r2SCAN run on ZrO2 (P42/nmc), (101) surface, tetragonal structure, 17.8 Å slab, relaxed in the 1×1 cell, cut between atomic planes 1.17 Å apart, with O outermost on both sides, for the O atom 1.50 Å below the outermost atom finished: z − z_bulk (z along the outward surface normal) = -0.09 Å, in-plane displacement from the bulk position = 0.04 Å, QTAIM atomic charge = -1.34 e, shortest oxygen-zirconium distance = 2.079 Å
HSE06 ΔSCF on r2SCAN+rVV10 geometries run on (2×2) adatom and rest-atom reconstruction of bare Si(111), O atom (in C2H4O2; bonded to H and C) of reacted acetic acid (inserted into a surface Si-Si bond), surface concentration Γ = 0.65 nm⁻² (remark: the real surface's full reconstruction is left out; other products may be lower) finished: O 1s binding energy (referenced to the vacuum level of the adsorbate-free surface, calibrated to one measured line) = 536.58 eV
LAK on r2SCAN geometries run on amorphous phase of In-Ga-Zn-O with 1:2:1 cation stoichiometry, O atom (bonded to 1 In, 1 Ga and 1 Zn at 1.82 to 2.04 Å), sample 6, generated by quenching, no defect introduced (remark: such values missed their lab check; a learned potential made the glass) finished: C_Q (e²qQ/h) of ¹⁷O = 5.26 MHz
LAK on r2SCAN geometries run on amorphous phase of In-Ga-Zn-O with 3:2:1 cation stoichiometry, H atom (neighbours Ga at 1.67 Å (which has 4 O), In at 2.05 Å (5 O); nearest O at 2.52 and 2.63 Å) at an O vacancy holding one H (charge +1; as H on metal; the missing O was bonded to 1 In, 1 Ga and 1 Zn; nearest metals Ga at 1.7 Å, In at 2.0 Å, Zn at 3.2 Å, Ga at 3.2 Å and In at 3.7 Å) (remark: such values missed their lab check, which had only other elements; a learned potential made the glass; includes a lasting rearrangement of the glass) finished: NQCC C_Q for ²H = 0.057 MHz, quadrupolar asymmetry parameter ηQ = 0.41
DD-r2SCAN run on 4H-SiC, C monovacancy neighboring a substitutional Al impurity at the Si site, ground-state structure at each charge state q (remark: the spin is unsure; not checked against measurements) finished: Ω_rel for q = -1 with EF at the valence-band maximum = 1.1 Å³, V_rel (q = -1, EF = CBM) = 0.6 Å³, dE_f/dε_∥ ((001) biaxial strain, tension positive, charge state -1, EF = E_VBM) = 137 meV/%, strain derivative of the defect formation energy for uniaxial stress along [100] (tensile strain positive), charge state -1, EF at the VBM, minimum over defect orientations = 21 meV/%, formation energy change per unit tensile strain under [100] uniaxial stress, highest value over orientations, q = -1, EF at the valence band maximum = 123 meV/%
r2SCAN+rVV10 run on XeF2 on the GaN(0001) surface with 3/4 ML OH and 1/4 ML H2O on the top Ga atoms, molecular adsorption, coverage 0.95 nm⁻² (remark: not checked against measurements; the slab has an unscreened polarization field; the surface is metastable, as it has a lower form; at best metastable, as a reacted form is lower in r2SCAN+rVV10) finished: E_slab+ads − E_slab − E_ads,free = -0.45 eV
LC-ωPBE-D3(BJ)/SMD//B3LYP-D4 run on Si-C bond-breaking step in wet etching of low-k SiCOH (modeled by the Si(OSiH3)(OH)2-CH3 cluster) by aqueous NH2O⁻, 3 added explicit waters, c(etchant) = 1 mol/L, along the associative path (remark: this method missed its lab check; B3LYP-D4 and ωB97M-V disagree, so the saddle may be misplaced) finished: Δ‡G at 25 °C (greatest increase from the reactants or any preceding local minimum) = 157.3 kJ/mol, log10(k_Eyring/s⁻¹) per bond at 25 °C with 1 mol/L etchant = -14.8
r2SCAN ΔSCF run on amorphous Ga-Zn-O with Ga:Zn = 2:1, O atom (of those within 4 Å) whose 1s level changes most at an O vacancy holding one H (charge +1) (remark: not checked against measurements; a learned potential made the glass; without the cell's charged background, about 0.2 eV higher per unit of positive charge; some sites include a lasting rearrangement of the glass) finished: mean O 1s binding-energy shift of the 4 sites coordinated by 1 Ga and 2 Zn, referenced to the mean for O in the defect-free film = -0.21 eV
B3LYP-D4/C-PCM run on sixth intermediate in the aqueous cleavage of the Si-N bond of Si(OSiH3)2(NH2)-NHSiH3 (a cluster model of silicon oxynitride) by HF with H3PO4, 3 further explicit waters, etchant at 1 mol/L, its parts already together, associative path; at this point: adduct finished: Si–N distance to the leaving group = 1.959 Å, d(Si–F) of the new bond = 1.710 Å, ∠(new ligand–central atom–leaving group) = 89 degrees
r2SCAN+rVV10 on rescaled rev-vdW-DF2 geometries run on subsurface interstitial F under the Si/Ti-terminated Ti5Si3(0001) surface, the most weakly bound atom of an adsorbed layer of 10.4 F atoms/nm² (5 per cell), with the others left on the surface, most stable site up to 2.15 Å deep (remark: the same calculation in rev-vdW-DF2 missed its lab check on pure metals; the slab may have a lower magnetic state; reference state: metastable, as a structure with one of the layer's atoms under the surface lies lower) finished: ΔE vs. F(ads) = -1.37 eV
r2SCAN with HSE06 band edges run on Si2CN4 (Aea2), substitutional Au impurity at the Si site (remark: spin-orbit coupling matters here, and is left out; less sure for a partly filled d or f shell; the host's gap may be too narrow) finished: (0/-) thermodynamic transition level above the valence band edge = 1.74 eV, (0/-) thermodynamic transition level below the conduction band edge = 4.03 eV, (-/2-) thermodynamic transition level above the valence band edge = 2.74 eV, (-/2-) thermodynamic transition level below the conduction band edge = 3.03 eV
r2SCAN run on borosilicate glass with four B for every 15 Si, containing one interstitial Ca atom, +2 charge state, average over supercells (remark: the glass is a bond-switching model) finished: q_Bader(Ca) at the starting point of migration = 1.73 e, net spin moment at the start of migration = 0.0 μB, d_min(Ca–X), X = any atom, migration initial state = 2.40 Å, host strain energy at the start of the migration path = 1.49 eV
PBEsol run on single Ti adatom on the Au(111) surface (remark: the same calculation in r2SCAN+rVV10 missed its lab check on barriers; the adatom is metastable, as it's lower once it enters or rearranges the surface) finished: Ea for hopping along the fast-diffusion direction = 0.064 eV, activation energy for adatom exchange with a surface atom = 0.451 eV
rev-vdW-DF2 run on solid Mg(C12H27N2Si)2 (C12H27N2Si has SMILES CC(C)(C)[N-][Si](C)(C)CN1CCCCC1), molecular crystal, space group P21/c, Z = 4 in the primitive cell finished: mean bond length ⟨d(Mg–N)⟩ = 2.139 Å, shortest intermolecular H···H distance = 2.12 Å, shortest intermolecular C···H distance = 2.83 Å, shortest intermolecular C···C distance = 3.70 Å
optB88-vdW//rev-vdW-DF2 run on loss of one H atom from adsorbed CH2N to the Pt(111) surface, leaving HCN* and H* (remark: not checked against measurements) finished: energy of reaction with all species adsorbed separately = 0.15 eV
optB88-vdW//rev-vdW-DF2 run on reaction vtms* → Si(CH3)3* + CH2CH* on Al/Cu-terminated η2-CuAl(001) (axes b < c < a), vtms: vinyltrimethylsilane, SiC5H12 (remark: the same calculation in rev-vdW-DF2 missed its lab check) finished: reaction barrier measured from the adsorbed reactant = 1.71 eV, TS energy vs. gas-phase reactant = -0.12 eV
B3LYP-D4/C-PCM run on intermediate, Si-N cleavage in Si(OH)3-NH2 by H3PO4 (aq), SiN_x cluster model, no further explicit waters, etchant at 1 mol/L, associative path; at this point: adduct finished: Si–N distance to the leaving group = 1.956 Å
r2SCAN run on a Si dangling bond (backed by two O and one Ge) near the interface of SiO2 on Ge(001), 1.1 Å into the amorphous SiO2 from interface 2, total charge 0, reaction: Si• + HCl → Si-Cl + H (remark: one path at one site in one model; not checked against measurements) finished: activation energy of the forward reaction = 0.28 eV
DD-PBE0 on HSE06 geometries run on cubic InP (F-43m), substitutional Ge impurity at the P site, charge 0, spin 1/2, about C1 symmetry, nucleus: P with 4 In at 2.56 to 2.59 Å, 4.11 Å from the atom with the most spin (remark: sensitive to the k-mesh; the isotropic part lacks core polarization) finished: isotropic hfcc a(³¹P) = 32.7 MHz, b(³¹P) (A∥ = a + 2b) = 25.3 MHz
harmonic transition-state theory on RPBE//rev-vdW-DF2 run on step Si2H6* → SiH3SiH2* + H* on EtCp-precovered NiSi(111) (Ni/Si termination, 1.9 EtCp nm⁻²), lateral cell area: 1.54 nm² (remark: any barrier to entering the layer is left out) finished: log10 of the probability of reaction per impinging gas molecule at 300 °C, provided the layer does not block it = -8.6
RPBE on r2SCAN geometries run on ZrC (Fm-3m), substitutional Pd impurity at the Zr site, element-rich limits at μi = μi(pure element) or where a vacancy formation energy reaches zero, other compounds neglected (remark: not checked against measurements) finished: defect formation energy of dissolved Pd, Zr-rich chemical potentials, bulk Pd reference = 4.26 eV, defect formation energy of dissolved Pd, C-rich chemical potentials, bulk Pd reference = 3.39 eV
transition-state theory on HSE06-D3(BJ)//r2SCAN+rVV10 run on amorphous SiO2 with 4.1 OH per nm², reaction O-H* + SiMe4 → O-SiMe3* + CH4 (first ligand exchange), 1.45 nm² cell (remark: r2SCAN+rVV10 missed its lab check on barriers; one patch of a glass that a learned potential made; the reference surface relaxed to a lower form) finished: base-10 logarithm of the forward reaction rate (s⁻¹ per vacant site) for the gaseous reactant at 1 Torr and 100 °C = -12.4, base-10 logarithm of the forward reaction rate (s⁻¹ per vacant site) for the gaseous reactant at 1 Torr and 200 °C = -9.4, base-10 logarithm of the forward reaction rate (s⁻¹ per vacant site) for the gaseous reactant at 1 Torr and 300 °C = -7.4, base-10 logarithm of the forward reaction rate (s⁻¹ per vacant site) for the gaseous reactant at 1 Torr and 400 °C = -6.0, base-10 log of the elementary-step rate constant, in s⁻¹, from the adsorbed initial state at 100 °C = -9.5, base-10 log of the elementary-step rate constant, in s⁻¹, from the adsorbed initial state at 200 °C = -4.7
DLPNO-CCSD(T)/CBS//B3LYP-D4 plus ωB97M-V/SMD solvation run on the aqueous oxidation of the Si-Si bond of Si(SiH3)(OH)2-SiH3 (a cluster model of silicon) by HO2⁻, 2 further explicit waters, etchant at 1 mol/L, multistep oxidation (remark: this method missed its lab check; the change with temperature is unreliable) finished: log10(k_Eyring/s⁻¹) per bond at 80 °C with 1 mol/L etchant = 8.7
HSE06 (partly with r2SCAN force constants) + T-matrix and Boltzmann transport run on monoclinic Ga2O3, Fe in an interstitial position, orientation-averaged, defect charge +3, spin moment 5 μB, concentration 1·10²⁰ cm⁻³, neglecting scattering by free electrons and holes (remark: the same calculation in r2SCAN missed its lab check on dopants that give free carriers; the defect's scattering is probably a little low; leaves out scattering by the defect's spin or reorientation; probably a little high, from the phonon mesh; rough, as a distortion around the defect is nearly unstable) finished: relative decrease in lattice thermal conductivity κL at 300 K = 35 %, additional thermal resistivity at 300 K = 33 m K/kW
r2SCAN on r2SCAN+rVV10 geometries run on amorphous-phase GeS2, reaction S-S + CH3OH → S-OCH3 + H-S of one molecule with one S-S bond, d(S–S) = 2.06 Å, site selected for a low-lying TS, attacked S (1 S + 1 Ge), leaving S (1 S + 1 Ge, at 100° to the bond) (remark: barely checked against measurements; a learned potential made the glass; other bonds change too; probably about 0.2 eV too low, to judge by coupled cluster on molecules; the highest of 2 saddles; a higher saddle may lie on the way) finished: energy of the transition state with respect to the separated reactants (free molecule and glass) = 2.62 eV, energy barrier relative to the most stable pre-reaction complex at the bond = 2.93 eV
a mean-field microkinetic model on rev-vdW-DF2 (worse than guessing on published processes) run on thermal ALD of Ir on Ir(100) from Ir(C2H4)2Cp, then HCOOH, doses: 10 Pa for 2 s then 100 Pa for 10 s, with 5 s purges (remark: this model missed its lab check; the model has no sink for the precursor's carbon, so any that stays limits growth; self-limited growth, with solid C favoured) finished: net Ir growth per cycle at 300 °C = 0.47 atoms/nm², net Ir growth per cycle at 400 °C = 0.95 atoms/nm²
r2SCAN+rVV10 run on SnF4(001) surface, ligand transfer F* + TiCl4 → Cl* + TiFCl3, which hands Cl to a top Sn atom (originally bonded to 6 F; already with 1 Cl in place of as many F), A = 1.65 nm² per surface cell (remark: this method missed its lab check on barriers; a lower path may exist; the product has a lower form; the saddle may be that of another motion) finished: largest cumulative energy rise from any state to a later one on the reaction and desorption pathway = 1.86 eV
binary-encounter-Bethe (BEB) theory on G0W0 levels//ωB97X-D3(BJ) run on gaseous Ni(O)H, name: hydridooxonickel (remark: not checked against measurements; a ground state's spin is unsure) finished: 100 eV total electron ionisation (EI) cross-section = 5.42 Å², 200 eV total electron ionisation (EI) cross-section = 4.99 Å², 500 eV total electron ionisation (EI) cross-section = 3.44 Å², 1000 eV total electron ionisation (EI) cross-section = 2.25 Å²
ωB97M-V//ωB97X-D3(BJ) run on gas-phase proton-transfer reaction Mo(CH2CHCH2)4 + HI → Mo(CH2CHCH2)3I + CH3CHCH2 finished: Eckart tunnelling correction κ for the highest-energy TS at 100 °C = 1.6, Eckart tunnelling correction κ for the highest-energy TS at 200 °C = 1.3, Eckart tunnelling correction κ for the highest-energy TS at 300 °C = 1.2, Eckart tunnelling correction κ for the highest-energy TS at 400 °C = 1.2
rev-vdW-DF2 run on CH3CH2O* on tmm-precovered Ru(0001) (2.9 tmm/nm²), 1.02 nm² cell, tmm: trimethylenemethane (remark: this method missed its lab check on clean surfaces) finished: ΔEf (vs. CH4(g), H2O(g), H2(g)) = 1.35 eV, adsorption energy penalty vs. the clean surface (positive = weaker binding) = 0.64 eV
ωB97X-D3(BJ) run on gas-phase insertion NbH3Cp2 + SiCl2 → NbH2(SiHCl2)Cp2 finished: S(products) − S(reactants) at 298 K and 1 bar = -182.5 J/(mol K), ΔZPVE from reactants to products = 11.0 kJ/mol
r2SCAN+rVV10 run on H-free amorphous silicon oxycarbide with 9 at.% C (Si42C10O64 model), reaction Si-O + HBr → Si-Br + H-O of one molecule with one Si-O bond, a single typical 1.67 Å bond between the attacked Si (bound to 3 O, 1 C) and the leaving O (bound to 2 Si, bond angle 131°) (remark: this method missed its lab check on reaction energies; the glass is a bond-switching model) finished: ΔrG at 25 °C and gas partial pressures of 1 bar each = 1.71 eV, ΔrG at 400 °C and gas partial pressures of 1 bar each = 2.31 eV, ΔrG at 900 °C and gas partial pressures of 1 bar each = 3.10 eV